V$_{3}$Ta$_{3}$C [Fd$\bar{3}$m], (331) slab
functional: r2SCAN meta-GGA
surface energy per unit area: 3.1 J m-2

TlZnO$_{5}$As [Pnnm], (010) slab
functional: r2SCAN meta-GGA
surface energy per unit area: 0.5 J m-2